* Hf2MoO6 in Pbcn, orthorhombic: r²SCAN+U calculated least direct gap 1.65 eV
* La5Ni2Al3 in Cmcm, orthorhombic: linear response in r²SCAN electron-phonon coupling λ 0.85